## amorphous In-Ga-Zn oxide (In:Ga:Zn = 3:1:1), Ga atom (bonded to 4 O; 2.55 Å from the defect) at interstitial H (charge -1; as a hydroxyl; nearest metals Ga at 2.5 Å, In at 2.6 Å, In at 2.6 Å, Ga at 2.6 Å and In at 3.1 Å)
HSE06 on r2SCAN geometries results
remark: such values missed their lab check; a learned potential made the glass; metals trap two of the electrons, and in HSE06 such forms are almost never as stable as charge +1; the sign means little, as η is near 1
⁷¹Ga NMR quadrupolar coupling parameter C_Q: -14.6 MHz

## amorphous mixed oxide of indium, gallium and zinc in the atomic proportions 1:4:1, Ga atom (bonded to 5 O at 1.84 to 2.18 Å), defect-free, quenched sample 3
LAK on r2SCAN geometries results
remark: such values missed their lab check; a learned potential made the glass
⁷¹Ga NMR quadrupolar coupling parameter C_Q: 16.9 MHz

## amorphous ternary oxide containing indium and gallium in a mole ratio of 1 to 5, Ga atom (bonded to 4 O; 3.32 Å from the defect) at interstitial H (charge -1; as a hydroxyl; nearest metals Ga at 2.4 Å, Ga at 2.5 Å, Ga at 2.5 Å, Ga at 2.7 Å and Ga at 2.8 Å)
r²SCAN results
remark: such values missed their lab check; a learned potential made the glass; metals trap two of the electrons, and in HSE06 such forms are almost never as stable as charge +1; the sign means little, as η is near 1
⁷¹Ga NMR quadrupolar coupling parameter C_Q: 13.5 MHz
quadrupolar asymmetry parameter η_Q: 0.92

## amorphous In-Ga-Zn oxide (In:Ga:Zn = 2:1:2), Ga atom (bonded to 4 O; 3.60 Å from the defect) at interstitial H (charge +1; as a hydroxyl; nearest metals In at 2.6 Å, Zn at 2.7 Å, In at 2.7 Å, Ga at 2.7 Å and In at 3.0 Å)
HSE06 on r2SCAN geometries results
remark: such values missed their lab check; a learned potential made the glass
⁷¹Ga NMR quadrupolar coupling parameter C_Q: 26.8 MHz